compound, space group, system, functional, remark, result
ZnInGaO4, R3m, "N on O's site, ordered model, (3 Ga + 1 Zn)-coordinated O site, neutral, 1 unpaired electron, 1e20 defects/cm³", r2SCAN + T-matrix and Boltzmann transport, "this method missed its lab check; leaves out scattering by the defect's spin or reorientation; the real, disordered material conducts heat much less well", phonon thermal conductivity normal to the c-axis at 300 K 26.7 W/(m K); κ_L ∥ c at 300 K 19.4 W/(m K)
zinc-blende Ge₀.₅Si₀.₅, F4̄3m, "Si-site Pd, ordered structure, neutral charge state, defect concentration 1×10²⁰ cm⁻³", r2SCAN + T-matrix and Boltzmann transport, "this method missed its lab check; may not be converged in the phonon mesh; rough, as its electronic state depends on the k-points; the real, disordered material conducts heat much less well; rough, as an atom is too loosely held to be harmonic", lattice thermal conductivity at 300 K with a boundary scattering length of 20 nm 6.72 W/(m K); lattice thermal conductivity at 300 K with a boundary scattering length of 100 nm 11.8 W/(m K); lattice thermal conductivity at 300 K with a boundary scattering length of 1000 nm 15.8 W/(m K)
rutile tin dioxide, P4₂/mnm, "Sn-site Sc, defect charge -1, conc. 1E20 cm-3, w/o free-carrier scattering, directional avg.", PBEsol (partly with r2SCAN force constants) + T-matrix and Boltzmann transport, the same calculation in r2SCAN missed its lab check on dopants that give free carriers, "κ_L (300 K, defect mass perturbation only) 34.3 W/(m K)"
zinc-blende indium phosphide, F4̄3m, "P-site N, defect conc. 1E20/cm³, charge 0", PBEsol (partly with r2SCAN force constants) + T-matrix and Boltzmann transport, the same calculation in r2SCAN missed its lab check, "κ_L (300 K, defect mass perturbation only) 48.8 W/(m K); lattice thermal conductivity at 300 K with defect scattering from force-constant changes only 34.1 W/(m K)"